DFT results

Compound, Case, Functional, Remark, Average ICOHP of the F-W bonds for added F coordinated to 2 W [eV], "ICOBI bond index of the F–W bonds, averaged over added F with W coordination number 2"
"initially bare W(100), after adsorbing 20.0 F per nm²", 0.80 nm² cell, r2SCAN+rVV10, "a rebuilt layer, which a real surface needn't reach; from a provisional projection; r2SCAN+rVV10's magnetism here may be an artefact", -3.06, 0.33